| formula | method | electronic energy gap (DFT, rutile-type structure) [eV] |
|---|---|---|
| antifluorite Li2S | the relaxation of a second structure type (r2SCAN) | 3.16 |